HISS gives Co1 Ni1 Pd2 (P4/mmm) (remark: doubtful: it relaxed to a cell whose proportions differ from the given one's by over 8%; without LO-TO splitting) a highest optical phonon frequency at Γ of 239 1/cm.
r²SCAN+SOC gives C1 La1 S1 Sc1 (R3m) an E<sub>form</sub> of -1.4 eV per atom.